DFT results

Q: What does DFT-r2SCAN give for Hg$_4$Zn$_5$CdS$_6$Te$_4$ (#8)?
A: The mean distance from Cd to its 4 nearest neighbours is 2.582 Å and the mean distance from Zn to its 4 nearest neighbours is 2.507 Å.